Simulation summary

With OFR2, we obtain for PtAu3In2 (C2/m) an electronic DOS in a window of about ±0.4 eV centered on the Fermi energy of 0.321 states/eV per atom.

Calculations on orthorhombic Mo2TiWS8 (Imm2, #44) with GFN1-xTB (tight binding) (remark: doubtful: it relaxed to a cell whose proportions differ from the given one's by over 8%) yield an electronic DOS in a window of about ±0.4 eV centered on the Fermi energy of 0.331 states/eV per atom.

Calculations on monoclinic Ag2KRb3Sb2 (Pm, #6) with mBJ yield a calculated largest gap near EF of 1.916 eV and a calculated HOMO-LUMO energy gap ΔEHL of 1.916 eV.

Calculations on Se substituting for S in TiS2 (I41/amd) (1 in 32) with DFT (r2SCAN) (remark: doubtful: the cells may differ in a second way, such as a distortion that only some of them made, so their differences needn't come from the stated change) yield a ΔE_sub of 0.33 eV.

Calculations on monoclinic Ta2VTi2C5 (Cm, #8) with hybrid DFT (HSE06) yield an electronic DOS in a window of about ±0.4 eV centered on the Fermi energy of 0.254 states/eV per atom.

Calculations on Se substituting for Sn in rock-salt SnTe (Fm-3m) (1 in 16) with hybrid DFT (HSE06) (remark: doubtful: it includes the strain energy of another functional's geometry) yield a ΔE_sub of 2.09 eV.

With DFT (r2SCAN), we obtain for Ru substituting for Sn in SnS2 (I41/amd) (1 in 8) a total magnetization of the cell of 2 μB and a highest spin magnetic moment among all atomic sites of 1.263 μB.

Calculations on the point defect Zn_In (site 1 of 3) in tetragonal In6Co (P4/mmm, #123) (on 1 of 24 sublattice sites) with DFT (PBEsol) yield a ΔE_sub of 0.25 eV.